crystal; symmetry; functional; remark; result
KNi3(PO4)(P2O7); P2_1/c; r2SCAN+U; -; total magnetic moment per atom 0.00 μ_B/atom
LiFe6Ge6; P6/mmm; r²SCAN; -; calculated band-gap energy 0.00 eV
Tl2InPuS4; P2/m; r2SCAN+rVV10; -; V/N 25.5 Å³/atom
SnGeI4; P2/m; r2SCAN + spin-orbit coupling; -; r²SCAN energy gap with spin-orbit interaction 1.85 eV
La3Cu2Ga7; R-3m; r²SCAN; -; "average La Bader charge 1.25 e; average Cu Bader charge -0.39 e; average Ga Bader charge -0.43 e"
Ba6La2Al4O15; P2/c; HSE; -; "calculated minimum direct band gap 5.68 eV; calculated fundamental gap including spin–orbit effects 5.68 eV"
SrYZn2; P4/mmm; r²SCAN; -; "EFG V_zz (Zn) -0.60 ×10²¹ V/m²; asymmetry parameter of the electric field gradient at Zn 0.00; magnitude of e²qQ/h at the Zn site 1.77 MHz; maximum zinc nuclear quadrupole resonance (NQR) frequency 0.531 MHz"
RbK2VF5; Immm; r2SCAN+U; -; "occupation n_2p per F atom 5.7; centre of gravity of the occupied F 2p states with respect to the top of the valence band -5.74 eV"
La2Pd6GaB; Pmmn; r²SCAN; -; "La 5d partial density of states at the Fermi level per eV per La atom 0.51; La 4f partial density of states at the Fermi level per eV per La atom 0.064; Pd 4d partial density of states at the Fermi level per eV per Pd atom 0.18; Ga 4s partial density of states at the Fermi level per eV per Ga atom 0.019; Ga 4p partial density of states at the Fermi level per eV per Ga atom 0.68; B 2p partial density of states at the Fermi level per eV per B atom 0.50"
NaDyTe2; R-3m; r2SCAN+rVV10; 4f levels left out; "calculated minimum direct band gap 2.53 eV; calculated fundamental gap including spin–orbit effects 1.12 eV; calculated SOC-corrected minimum direct gap 2.17 eV"
MnRuIr6; P-6m2; r²SCAN; -; "shear elastic modulus 158 GPa; Young's modulus (Y) 409 GPa; Poisson ratio (ν) 0.29; calculated density 19.4 g/cm3; incompressibility K 326 GPa; universal anisotropy index A^U 0.28"
PbSnF6; R-3; r2SCAN shifted to the HSE06 gap; -; "ordinary refractive index at 589 nm 1.56; index of refraction along c at a wavelength of 589 nm 1.57"